Computed values

| Formula | Symmetry | Theory | Formation enthalpy [eV/atom] |
|---|---|---|---|
| tetragonal zirconium germanide Zr5Ge4 | No. 92 | r²SCAN | -0.92 |
| orthorhombic magnesium nickel arsenide MgNi5As4 | No. 38 | r2SCAN+rVV10 | -0.28 |
| monoclinic ruthenium tungsten oxide RuWO5 | No. 9 | r2SCAN+rVV10 | -1.82 |
| monoclinic NaYMgWO6 | No. 4 | r²SCAN | -2.92 |
| monoclinic CaLaCuMnO6 | No. 7 | r2SCAN+rVV10 | -2.49 |
| monoclinic strontium manganese platinum telluride SrMn2PtTe6 | No. 6 | r²SCAN | -0.72 |
| triclinic yttrium scandium zirconium phosphide Y2Sc2ZrP3 | No. 2 | r2SCAN+rVV10 | -1.31 |
| monoclinic bismuth copper nickel oxide BiCuNi2O6 | No. 12 | r2SCAN+U+rVV10 | -0.88 |
| Sc2MgGeP4 | P2/m | r2SCAN+rVV10 | -1.00 |
| monoclinic lutetium nickel chromium oxide Lu2NiCrO6 | No. 14 | r2SCAN+U | -2.85 |
| Nb2VS4 | Pnnm | r²SCAN | -1.36 |
| monoclinic sodium tin osmium oxide Na2SnOsO6 | No. 14 | r²SCAN | -1.57 |